Calculated properties

formula	symmetry	case	functional	remark	formation energy E_f [eV]
La₃O₆Y	#156	neutral O vacancy defect (site 4 of 6), 30-atom cell, from the pure elements	PBE	doubtful: it includes the strain energy of another functional's geometry	6.5
AlGaLi₂O₄	#12	neutral Al vacancy defect, 32-atom cell, from the pure elements	LDA	doubtful: it includes the strain energy of another functional's geometry	12.4
C₂Si₂Ti₃V	#156	neutral C vacancy defect (next to 3 Ti and 3 V), 32-atom cell, from the pure elements	r2SCAN+D3(BJ)-ATM	doubtful	2.7
GeSi	#160	neutral Ge vacancy defect (next to 4 Si), 32-atom cell, Ge-rich	PBE	doubtful	3.1
AlGaInN₃	#156	neutral Ga vacancy defect (site 2 of 2), 36-atom cell, from the pure elements	SevenNet-l3i5 (machine-learned potential)	-	7.2
Mo₃N₄W	#187	neutral N vacancy defect (next to 3 Mo and 3 W), 32-atom cell, from the pure elements	PBEsol	-	1.9
Al₄GaN₈Sc₃	#166	neutral N vacancy defect (next to 3 Al, 1 Ga and 2 Sc), 32-atom cell, from the pure elements	PBE	-	3.4
Ga₂PSb	#156	neutral Ga vacancy defect (next to 3 P and 1 Sb), 36-atom cell, from the pure elements	PET-OMat-S (machine-learned potential)	-	2.3
C₅TiZr₄	#12	neutral C vacancy defect (next to 2 Ti and 4 Zr), 30-atom cell, from the pure elements	PET-OMAD-S (machine-learned potential)	-	0.8
N₂ScY	#123	neutral native Sc interstitial, 32-atom cell, from the pure elements	LDA	doubtful: it includes the strain energy of another functional's geometry	3.8
NiTi2	Fm-3m	neutral Ti vacancy, 24-atom cell, Ni-rich	PET-OMat-S (machine-learned potential)	-	1.1
IrPt₃Si₄	#6	neutral Si vacancy defect (site 4 of 4), 32-atom cell, from the pure elements	PET-MAD-S 1.6 (machine-learned potential)	-	1.6